First-principles data

According to r²SCAN+rVV10, bis(cyclopentadienyl)ruthenium adsorbed on α-cristobalite SiO2(101) (Si-H coverage 4.9 nm⁻²) (1.63 nm² supercell) has a shortest distance from the molecule's H to the surface's Si of 3.06 Å and a net Bader charge of the adsorbed molecule of 0.00 e.